H3O⁺-assisted cleavage of the Si–O bond by H3PO4 in water for the Si(OSiH3)F2-OSiH3 cluster model of SiO2, 3 additional explicit water molecules, 1 M preassociated etchant, associative pathway | r2SCAN-D4/SMD//B3LYP-D4 (remark: this method missed its lab check; in ωB97M-V/SMD it lies below a neighboring minimum, so is no barrier from that side) | TS2 free energy referenced to the free reactants (H-transfer step, T = 25 °C): 49.3 kJ mol⁻¹
the aqueous cleavage of the Si-N bond of Si(NHSiH3)2F-NHSiH3 (a cluster model of silicon nitride) by water (helped by H3PO4), 3 further explicit waters, etchant at 1 mol/L, associative path | r2SCAN-D4/SMD//B3LYP-D4 (remark: this method missed its lab check) | TS2 free energy referenced to the free reactants (H-transfer step, T = 25 °C): 26.2 kJ mol⁻¹ | Gibbs free energy change from the separated reactants to the second intermediate, an adduct, at 25 °C: 5.3 kJ mol⁻¹
HF2⁻-induced splitting of Ge(OGeH3)2(OH)-OGeH3 (GeO2 model cluster) at its Ge–O bond under aqueous conditions, 3 additional explicit water molecules, 1 M etchant, associative mechanism | r2SCAN-D4/SMD//B3LYP-D4 (remark: this method missed its lab check; the vibrations don't confirm a saddle) | TS2 free energy referenced to the free reactants (H-transfer step, T = 25 °C): 7.8 kJ mol⁻¹
water attack on cluster-modeled GaP (Ga(OH)2(H2O)-PH2) with Ga-P bond rupture in aqueous solution, in water alone, 1 additional explicit solvent water, hydrolytic cleavage | ωB97M-V/C-PCM//B3LYP-D4 (remark: this method missed its lab check; in ωB97M-V/SMD it lies below a neighboring minimum, so is no barrier from that side; includes the metal's uptake of water; the metal may hold too few waters) | Gibbs free energy of TS2 (Ga–P bond cleavage) relative to the separated reactants at 25 °C: 3.3 kJ mol⁻¹